First-principles data

[ωB97X] monoclinic CuAg₂NbS₃Te (Cc, no. 9): calculated band gap = 6.48 eV
[r²SCAN] cubic LiMgPtBi (F4̄3m, no. 216), on the lattice of LiMgPtSb: calculated band gap = 0.00 eV
[DD-r2SCANH] triclinic C₁₄H₁₂O₈S₄ (P1̄, no. 2), +0.5% uniaxial strain along [001]: calculated band gap = 2.77 eV
[HSE] hexagonal Zr₃InN₂ (P6₃/mmc, no. 194), at 16 GPa: calculated band gap = 0.00 eV
[HSE] hexagonal VPt₃ (P6₃/mmc, no. 194), spins ferromagnetic: calculated band gap = 0.00 eV
[PBEsol+SOC] tetragonal Co₄Si (I4/m, no. 87), spins alternating (001) planes: calculated band gap = 0.00 eV
[BLYP] NaBaTiBiO6 (F-43m), -0.5% biaxial strain in the (001) plane: calculated band gap = 0.83 eV
[r²SCAN] monoclinic Ba₃SrMn₂O₆ (C2, no. 5), on the lattice of Ba3SrCu2O6: calculated band gap = 0.00 eV